{"formula": "wurtzite aluminum nitride", "sg": "P63mc, hexagonal", "case": "(H_i + Zn_Al) complex, -1 charge state, S = 1/2, symmetry close to Cs", "xc": "PBEsol on HSE06 geometries", "remark": "this charge is never the stable one", "net spin on all the Al atoms [electrons]": 0.11, "net spin on all the H atoms [electrons]": 0.48, "net spin on all the N atoms [electrons]": 0.41, "net spin on all the Zn atoms [electrons]": 0.00}
{"formula": "beta-Ga2O3", "sg": "C2/m", "case": "C on O's site next to S on O's site, charge +1, spin 1/2, on the O site with 3 Ga at a mean 1.91 Å and the O site with 3 Ga at a mean 1.91 Å, about C1 symmetry, nucleus: Ga with 3 O at 1.80 to 1.82 Å and 1 S at 2.23 Å, 3.14 Å from the atom with the most spin", "xc": "r²SCAN on HSE06 geometries", "remark": "this charge is never the stable one", "quadrupole coupling eQVzz/h of ⁶⁹Ga [MHz]": 27.9, "net spin on the atom (in its Voronoi cell) [electrons]": 0.009}